Simulation summary

Crystal	Space group	Case	Method	Remark	Result
polar orthorhombic hafnia	Pca2_1	Y-La pair (Y(Hf)–La(Hf)), charge -1, spin 1/2, about C1 symmetry, nucleus: O with 3 Hf at 2.11 to 2.24 Å and 1 La at 2.43 Å, 4.59 Å from the atom with the most spin	r2SCAN on HSE06 geometries	this charge is never the stable one; the electron may be partly the host's own; in a test radical the isotropic part was over 25% off the all-electron value	¹⁷O isotropic hyperfine coupling constant -4.58 MHz; axial component of the ¹⁷O hyperfine tensor, (A∥ − A_iso)/2 -3.81 MHz
sapphire (aluminum oxide)	-	Ga-C pair (Ga(Al)–C(Al)), charge +3, spin 1, about C1 symmetry, nucleus: O with 4 Al at 1.89 to 2.05 Å, 4.49 Å from the atom with the most spin	PBEsol on HSE06 geometries	-	¹⁷O isotropic hyperfine coupling constant -11.1 MHz; axial component of the ¹⁷O hyperfine tensor, (A∥ − A_iso)/2 -19.6 MHz; ¹⁷O quadrupolar coupling constant C_Q -2.23 MHz; ∫(ρ↑ − ρ↓) dV over the atom's Voronoi cell 0.243 electrons